LiAs [P21/c], (001) surface, 9.4 Å film by EV93 => IP 3.66 eV
A15 Mo3Ir, gold at the molybdenum position, 1 in 24 by HSE06 (remark: doubtful: it includes the strain energy of another functional's geometry) => energy of substitution 0.53 eV
Y3GeTe2 [C2/m], hafnium at the yttrium position (site 2 of 2), 1 in 18 by PET-MAD-S 1.6 (machine-learned potential) => energy of substitution 2.13 eV
CaRh3O4 [Pm-3n], N substituting for O, 1 in 16 by r²SCAN => lattice parameter a 5.684 angstrom, ⟨dNN⟩ (dopant site, 3-fold coordination) 1.882 angstrom, volumetric strain based on volume per atom 0.073 %
SrLaAsS [R3m], neutral S interstitial, 28-atom cell, from the pure elements by PBEsol => defect formation enthalpy ΔHf 0.47 eV
Ti2CoZn [P4/mmm] by r²SCAN => lattice parameter a 3.013 angstrom, unit-cell edge length c 6.177 angstrom
MgMo2Si2 [P4/mbm], tantalum at the molybdenum position, 1 in 12 by r2SCAN+SOC => density of states N(E) averaged over approximately EF ± 0.4 eV 0.207 states/eV per atom
Sc2NiAs [Amm2], (010) surface, 5.5 Å film by PBEsol => density of states N(E) averaged over approximately EF ± 0.2 eV 1.229 states/eV per atom
La6Ir2CoAu [R3], lithium at the gold position, 1 in 4 by PBEsol => energy of substitution 1.64 eV
MgC2 [P42/mnm], (110) face, 13.9 Å film by r²SCAN => electron affinity (EA) 3.92 eV
WCo3, slab cut parallel to the (100) plane, about 8 Å thick ({0001} on the underlying hexagonal axes) by PBEsol+DMFT => largest persistent d-electron local moment in the paramagnet 0.532 μB, max. d-shell μ_inst 1.533 μB, quasi-particle mass in units of the bare band mass 1.678
Ga6AlAsSb6 [Imm2], tellurium at the antimony position (site 3 of 3), 1 in 12 by r²SCAN => calculated widest DOS gap near the Fermi level EF 0.317 eV, calculated gap between the highest occupied and lowest unoccupied levels 0.000 eV